Calculated properties

formula	symmetry	system	functional	remark	result
B27 TiSi	-	(001)-oriented surface, slab thickness = 7.4 Å	PBEsol	-	electronic DOS in a window of about ±0.2 eV centered on the Fermi energy 1.039 states/eV per atom
MnFe₆	C2/m, monoclinic	(100)-oriented surface, slab thickness = 8.7 Å	BLYP	-	electronic DOS in a window of about ±0.2 eV centered on the Fermi energy 1.108 states/eV per atom; spin polarization P close to the Fermi level 11.42 %; max. atomic spin moment ms 2.775 Bohr magnetons
KMnP	P4/nmm, tetragonal	(100)-oriented surface, slab thickness = 7.6 Å	PBE	not the ground state	electronic DOS in a window of about ±0.2 eV centered on the Fermi energy 0.664 states/eV per atom; spin polarization P close to the Fermi level -30.93 %; max. atomic spin moment ms 2.835 Bohr magnetons
NiGe	-	(010)-oriented film, ca. 10 Å thick, outermost nickel exchanged for platinum	PBE	-	electronic DOS in a window of about ±0.2 eV centered on the Fermi energy 0.354 states/eV per atom
ordered Zr₀.₅Ti₀.₅Si₂	Amm2, orthorhombic	-	PBE	-	electronic DOS in a window of about ±0.2 eV centered on the Fermi energy 0.237 states/eV per atom
Bi₃Sb	Cm, monoclinic	-	PBE	doubtful	electronic DOS in a window of about ±0.2 eV centered on the Fermi energy 0.090 states/eV per atom
B33 ZrNi	-	(001)-oriented surface, slab thickness = 10.0 Å	LDA	-	electronic DOS in a window of about ±0.2 eV centered on the Fermi energy 0.860 states/eV per atom
TiSnS₄	C2/m, monoclinic	two-dimensional structure, 2-layer	rev-vdW-DF2	doubtful	electronic DOS in a window of about ±0.2 eV centered on the Fermi energy 0.148 states/eV per atom